Simulation summary

When Y3InS6 (R3, No. 146) is calculated with DFT (r2SCAN), the energy of formation is -1.99 eV per atom. When InSi2HS (P3m1) is calculated with r2SCAN+rVV10, the energy of formation is -0.26 eV per atom. When ordered InGaS2.5Se0.5 (C2, No. 5) is calculated with PBEsol+D3(BJ) (remark: doubtful: it includes the strain energy of another functional's geometry), the energy of formation is -0.69 eV per atom. When ScTi2Al4 (I4/mmm, No. 139) is calculated with DFT (PBEsol), the energy of formation is -0.41 eV per atom. We ran hybrid DFT (HSE06) on Pt2CoIn (P4/mmm) and found that its energy of formation is -0.55 eV per atom. We ran DFT (r2SCAN) on Sr2Cu3Sn (R-3m, No. 166) and found that its energy of formation is -0.10 eV per atom. We ran TPSS on Pb3MgS4 (Amm2, No. 38) (remark: doubtful: it includes the strain energy of another functional's geometry) and found that its energy of formation is -0.70 eV per atom. When VTiWSi6 (P2, No. 3) is calculated with DFT (r2SCAN), the energy of formation is -0.43 eV per atom.